Formula; Case; Theory; Al-F distance (bond that the reaction forms) [Å]; Al-F Mayer bond order (bond that the reaction forms)
product-side complex on the gas-phase ligand-exchange pathway from TaH₂F₃ + AlH₃ to TaH₃F₂ + AlH₂F; S = 0; ωB97X-D3(BJ); 1.66; 1.07